Simulation summary

Task: estimate the DFT (r2SCAN) result for a platinum atom occupying a zinc lattice site in ordered Mg₀.₂₅Zn₀.₇₅Se (P4̄3m, no. 215) (alloy with an ordered atomic arrangement) (remark: this charge state isn't settled).
Answer: nearest-neighbour Pt–Se distance, charge state +1 2.49 Å and Pt dopant offset from the lattice site at q = +1 0.01 Å

Task: estimate the hybrid DFT (HSE06) result for interstitial Pt in orthorhombic Sb2Se3 (Pnma) (remark: this charge state isn't settled).
Answer: nearest-neighbour Pt–Se distance, charge state +4 2.54 Å, nearest-neighbour Pt–Se distance, charge state 0 2.40 Å, nearest-neighbour Pt–Se distance, charge state -2 2.53 Å and nearest-neighbour Pt–Se distance, charge state -4 2.53 Å